When an ordered monolayer of the amine C8H19N (R-NH2 → RNH2*, R = octyl) on pristine Al(111) (coverage 3.63 molecules nm⁻², 1 per surface cell) is calculated with BEEF-vdW on rev-vdW-DF2 geometries (remark: not checked against measurements), the work function of the uncoated surface is 4.29 eV.